Calculated properties

strontium vanadium ruthenium oxide SrV2Ru2O9 in Cmc21, orthorhombic by PBE+U -> volume 12.4 Å³ per atom
K2MnPI in Ima2, orthorhombic by GGA-PBE (remark: not the ground state) -> lattice constant a 6.696 Å, lattice constant b 7.611 Å, lattice constant c 13.53 Å, density 2.803 g/cm³, mean distance to the nearest neighbour 2.917 Å, shortest distance from P to its first shell of neighbours 2.365 Å
aluminum tantalum oxide Al3TaO7 in C2221, orthorhombic by GGA-PBEsol -> mean electron mass 0.73 electron masses
wurtzite gallium mononitride in P63mc, hexagonal, -2.4% [1-100] uniaxial strain by HSE06@PBE -> calculated band gap 3.16 eV [observed: unstrained GaN (P63mc): band gap = 3.39 eV (300 K)]